## Ca2AuIn (P4/mmm)
DFT-r2SCAN results
remark: doubtful
mean Fermi velocity ⟨vF⟩: 5.434 10⁵ m/s

## Ca2AuPd (Fm-3m)
DFT-PBEsol results
remark: doubtful
mean Fermi velocity ⟨vF⟩: 6.876 10⁵ m/s

## Pd2AgSn (P4/mmm)
vdW-DF3-opt2 results
remark: doubtful
mean Fermi velocity ⟨vF⟩: 6.827 10⁵ m/s

## CaRuAs (P-6m2)
rMS-RPBEl results
remark: doubtful
mean Fermi velocity ⟨vF⟩: 3.541 10⁵ m/s